First-principles data

C4 Mo3 Nb3 in P4mm, No. 99 (at 5 gigapascals) was studied in PBEsol, where its density of states within about 0.2 eV of the Fermi level equals 0.468 states/eV per atom.

Si7 Sn1 in P-43m, No. 215 (+0.5% equibiaxial strain in (001)) was studied in MS2, where its energy relative to the unstrained cell equals 0.540 meV/atom and its mean in-plane stress, positive in tension equals 0.816 GPa.